First-principles data

Ru on Al's site in α-Al2O3 (R-3c) (charge +2, spin 3/2, about C3 symmetry, nucleus: Al with 6 O at 1.80 to 2.06 Å, 2.88 Å from the atom with the most spin, mean of 3 alike) was studied in HSE06, where its quadrupole coupling eQVzz/h of ²⁷Al equals -3.51 MHz, its field-gradient asymmetry η equals 0.12, its net spin on the atom (in its Voronoi cell) equals 0.003 electrons, its net s spin on the atom (in its PAW sphere) equals 0.001 electrons and its net p spin on the atom (in its PAW sphere) equals 0.001 electrons.
Within HSE06, Hf on Al's site next to S on N's site in wurtzite AlN (P63mc) (charge 0, spin 1, about C3v symmetry, nucleus: Al with 4 N at 1.84 to 1.91 Å, 3.2 Å from the atom with the most spin, mean of 6 alike) (remark: the sign means little, as η is near 1) is found to have a quadrupole coupling eQVzz/h of ²⁷Al of -3.50 MHz and a field-gradient asymmetry η of 0.90.